Calculated properties

OFR2 predicts that a neutral vacant Ge site in ZnRh2Ge (space group Fm-3m) (cell size N_atoms = 32) has a density of states within about 0.4 eV of the Fermi level of 0.267 states/eV per atom.

rVV10 gives GeSeTe (space group C2/m) an energy of formation of -0.1 eV per atom.

rev-vdW-DF2 gives Ti3CoS6 (space group R-3) a computed band gap of 0.0 eV. In the lab, Co0.3333TiS2 (alloy) shows a band gap of 0 eV (a metal, no gap).

DFT-PBEsol gives SnTi8GeN4O2 (space group Imm2) a volume of 11 Å³ per atom.

r²SCAN+D3(BJ) predicts that a neutral vacant S site (next to 3 Sn) in Sn2NbS4Se2 (space group C2/m) (cell size N_atoms = 27) has a mean outward shift of the defect site's first shell of neighbours of 0.034 Å and a largest shift of a host atom of 0.552 Å.

PBEsol+DMFT predicts that PtPd2Ge2 (space group Cmc21) has a computed band gap of 0.0 eV.

r²SCAN+rVV10+SOC gives a Sr atom occupying a Ca lattice site in Al4Pd3Ca2Ge (space group P-4m2) (1/8 substitution) (remark: doubtful: it includes the strain energy of another functional's geometry) a substitution energy of 0.1 eV.

DFT-PBEsol gives a Ga atom occupying a Sb lattice site (4-fold site) in InIr4Sr2Sb3 (space group C222) (1/9 substitution) a density of states within about 0.4 eV of the Fermi level of 0.548 states/eV per atom.